DFT results

Task: estimate the DFT-r2SCAN result for O-site vacancy in a low-density amorphous InGaZnO₄ model (4.75 g/cm³) (simulation cell of 168 atoms, sample ID 4) (remark: a learned potential made the glass; not checked against measurements; corrected for the glass's own relaxation).
Answer: effective long-range hopping barrier with the deepest site as energy zero, charge +2 1.37 eV